[PBE+D4] InAl2PAs2 (Imm2), (100) surface, 6.1 Å film (remark: doubtful: it includes the strain energy of another functional's geometry): specific surface energy = 0.94 J m⁻²
[r²SCAN+rVV10] MgZnO2 (11-20) (P3m1), t_film = 8.2 Å: E_vac − E_VBM = 5.85 eV